formula; symmetry; system; theory; theoretical energy band gap [eV]
ZrRhPt; P6_3/mmc; with the lattice vectors of TiRhPt; OFR2; 0.00